Simulation summary

Formula; Symmetry; Case; Functional; Remark; Result
amorphous gallium zinc oxide with an atomic Ga:Zn ratio of 1:2; -; "O atom (of a hydroxyl; neighbours Ga at 1.91 Å (which has 4 O), Zn at 2.06 Å (4 O), Zn at 2.15 Å (4 O); H at 0.980 Å; 0.98 Å from the defect) at interstitial H (charge -1; as a hydroxyl; nearest metals Ga at 2.4 Å, Zn at 2.4 Å, Zn at 2.5 Å, Zn at 2.6 Å and Zn at 2.7 Å)"; HSE06 on r2SCAN geometries; "such values missed their lab check; a learned potential made the glass; metals trap two of the electrons, and in HSE06 such forms are almost never as stable as charge +1"; "¹⁷O quadrupolar coupling constant C_Q -5.39 MHz; EFG tensor asymmetry 0.88"
diamond cubic silicon; Fd3̄m, no. 227; Te–Pt defect pair (TeSi–PtSi), charge +1, spin 1/2, about Cs symmetry, nucleus: Si with 4 Si at 2.35 to 2.37 Å, 3.88 Å from the atom with the most spin, mean of 2 alike; hybrid DFT (HSE06); the isotropic part lacks core polarization; "isotropic ²⁹Si hyperfine parameter A_iso -33.9 MHz; anisotropic ²⁹Si hyperfine constant b (A∥ = a + 2b) -5.03 MHz"